DFT results

At the a fit to the RPA's screening (on r²SCAN's bands) level, LiSi2As3 in Cmc2_1, orthorhombic shows an inverse range of the screening of 1.18 Å⁻¹.
According to a fit to the RPA's screening (on r²SCAN's bands), 8H-silicon carbide has an inverse range of the screening of 1.42 Å⁻¹.